Relaxed structures from a DFT study of Hf on Al's site next to S on N's site in AlN (P63mc)

They can include metastable forms, forms that only their symmetry keeps from distorting, and reference structures, such as a clean host or a free molecule. Many lattices were held, and may come from another functional. Learned potentials proposed many of the starting structures, and made any amorphous part.

A supercell with the defect (79 Al, 1 Hf, 79 N and 1 S atoms, charge +1, net moment 1 μB), relaxed in HSE06:
160
Lattice="-12.4285 0 0 6.2142 -5.3817 9.9579 -1.5536 13.4542 0" pbc="T T T"
Al -9.31 1.849 -0.001
Al -12.439 1.851 0
Al -7.749 4.499 0.004
Al -4.663 4.479 0.006
Al -9.306 7.152 0.004
Al -6.209 7.174 0.006
Al -3.126 7.155 0.003
Al -6.214 12.564 0
S -10.874 -0.891 1.855
N -7.713 -0.903 1.901
N -4.66 -0.884 1.897
N -1.607 -0.9 1.9
N -6.215 1.788 1.896
N -3.105 1.794 1.897
N -9.293 1.85 1.903
N -0.029 1.853 1.904
N -10.879 4.491 1.897
N -7.746 4.501 1.908
N -4.662 4.478 1.909
N -1.569 4.505 1.892
N -9.305 7.146 1.908
N -6.208 7.175 1.914
N -3.127 7.151 1.906
N -0.002 7.184 1.893
N -10.837 9.813 1.896
N -1.591 9.814 1.897
N -7.758 9.863 1.908
N -4.669 9.867 1.909
Al -7.763 0.902 2.496
Al -4.659 0.905 2.489
Al -1.558 0.904 2.496
Al -9.301 3.64 2.485
Al -6.21 3.577 2.481
Al -3.104 3.587 2.482
Al -0.027 3.642 2.492
Al -10.88 6.281 2.479
Al -7.748 6.278 2.506
Al -4.671 6.263 2.504
Al -1.556 6.286 2.479
Al -9.29 8.924 2.483
Al -3.14 8.925 2.484
Al -6.212 8.96 2.502
Al 0 8.968 2.492
Al -7.723 11.66 2.494
Al -4.704 11.662 2.495
Al -10.876 1.188 2.593
Al -10.633 11.513 2.59
Al -1.795 11.514 2.589
N -9.293 -1.808 4.431
N -6.21 -1.786 4.388
N -3.11 -1.786 4.388
N -0.029 -1.809 4.431
N -7.772 0.897 4.395
N -4.659 0.897 4.39
N -1.548 0.896 4.394
N 1.551 0.934 4.436
N -9.328 3.591 4.38
N -6.214 3.573 4.374
N -3.096 3.581 4.377
N -0.003 3.596 4.392
N -7.76 6.281 4.424
N -4.666 6.276 4.423
N -1.547 6.278 4.373
N 1.545 6.277 4.374
N -9.324 8.972 4.375
N -6.213 8.964 4.418
N -3.105 8.972 4.375
N 0 8.976 4.391
Al -4.657 4.454 4.948
Al -9.342 7.181 4.949
Al -3.087 7.18 4.949
Al -7.75 -0.884 5.011
Al -4.659 -0.892 4.988
Al -1.571 -0.884 5.011
Al 1.552 -0.894 4.971
Al -9.307 1.808 5.009
Al -6.211 1.788 4.98
Al -3.105 1.792 4.978
Al -0.019 1.813 5.012
Al -7.765 4.461 4.952
Al -1.557 4.489 4.978
Al 1.551 4.489 4.979
Al -6.212 7.176 5.014
Al -0.001 7.174 4.971
Al -1.555 9.846 5.01
Al 1.554 9.846 5.01
Al -7.781 9.876 4.963
Al -4.647 9.877 4.965
N -6.245 -3.563 6.848
N -7.779 4.434 6.837
N -4.648 4.432 6.834
N -9.365 7.193 6.831
N -3.063 7.191 6.831
N -3.075 -3.563 6.85
N 0.004 -3.591 6.895
N 3.104 -3.589 6.895
N -7.772 -0.885 6.894
N -4.659 -0.899 6.885
N -1.548 -0.889 6.894
N 1.552 -0.899 6.868
N -6.213 1.787 6.88
N -3.1 1.779 6.876
N -0.004 1.799 6.896
N 3.104 1.787 6.892
N -1.554 4.484 6.879
N 1.553 4.485 6.879
N 0 7.181 6.866
N -6.213 7.174 6.998
Al -7.884 6.209 7.349
Al -4.543 6.206 7.349
Al -6.214 9.088 7.401
Al -6.222 -1.776 7.475
Al -3.097 -1.776 7.478
Al 0.003 -1.793 7.472
Al 3.103 -1.789 7.47
Al -7.768 0.905 7.481
Al -4.658 0.898 7.471
Al -1.549 0.899 7.484
Al 1.548 0.891 7.471
Al -6.213 3.582 7.454
Al -3.092 3.563 7.47
Al 0 3.591 7.478
Al 3.092 3.571 7.477
Al -1.534 6.278 7.463
Al 1.534 6.279 7.463
Al -3.104 8.969 7.466
Al 0.001 8.966 7.477
Al 3.104 8.971 7.466
N -4.418 6.16 9.236
N 4.417 6.161 9.237
N -4.661 -4.263 9.274
N -1.563 -4.489 9.373
N 1.555 -4.482 9.373
N 4.67 -4.485 9.373
N -6.234 -1.75 9.366
N 0.003 -1.798 9.373
N 3.104 -1.789 9.37
N -3.087 -1.749 9.373
N -4.66 0.908 9.371
N -1.539 0.898 9.376
N 1.544 0.881 9.37
N 4.655 0.915 9.375
N -3.079 3.547 9.37
N -6.214 3.608 9.358
N 0.003 3.581 9.374
N 3.078 3.551 9.374
N -1.511 6.272 9.362
N 1.512 6.274 9.361
Hf -6.213 7.083 9.401
Al 0.001 -3.587 9.956
Al 3.107 -3.581 9.956
Al -4.663 -0.886 9.952
Al 4.648 -0.875 9.953
Al -6.215 1.802 9.952
Al -4.622 4.442 9.952
Al 4.623 4.443 9.954
Al -1.544 4.478 9.954
Al 1.544 4.482 9.956
Al -3.033 7.17 9.954
Al 3.033 7.174 9.953
